Computed values

Compound, System, Method, Remark, Result
Ga–P bond oxidation in Ga(OH)2(H2O)-PH2 (GaP cluster model) by aqueous H2O2, "3 more waters included explicitly, 1 mol dm⁻³ etchant, oxidation proceeds stepwise", ωB97M-V/C-PCM//B3LYP-D4, "this method missed its lab check; the change with temperature is unreliable; probably too high, as this functional overestimates saddles with a long O-O bond; the metal has fewer neighbors than in many solids, so may react far more easily than its film; the metal may hold too few waters; ωB97M-V's barriers on metals are below measured ones", "log₁₀(k_TST/s⁻¹) per bond (80 °C, [etchant] = 1 M) -1.7"
atomic I adsorbate/Pt(111) system, -, detailed balance with unit sticking on optB88-vdW//rev-vdW-DF2, the same calculation in rev-vdW-DF2 missed its lab check on binding energies, "desorption rate constant at 200 °C, log10(k/s⁻¹) -16.0; desorption rate constant at 300 °C, log10(k/s⁻¹) -10.7; desorption rate constant at 400 °C, log10(k/s⁻¹) -7.0"
"breaking of the Si-O bond in a cluster model of SiO2, Si(OSiH3)F2-OSiH3, on reaction with F⁻ in the aqueous phase", "2 added explicit waters, c(etchant) = 1 mol/L, along the associative path", ωB97M-V/SMD//B3LYP-D4, this method missed its lab check, electronic energy of the fourth transition state (Si–O bond breaking) with respect to the isolated reactants -60.1 kJ mol⁻¹; electronic energy of the post-reaction complex with respect to the separated reactants -89.2 kJ mol⁻¹
adsorbed HCOOH splitting into adsorbed HCO and OH on Ir(111) predosed with 1.2 (EtCp) per nm², surface cell area 1.61 nm², optB88-vdW//rev-vdW-DF2, the same calculation in rev-vdW-DF2 missed its lab check on clean surfaces' barriers, barrier height from the adsorbed reactant to the transition state 0.28 eV; E_TS − E(separately adsorbed products) 0.26 eV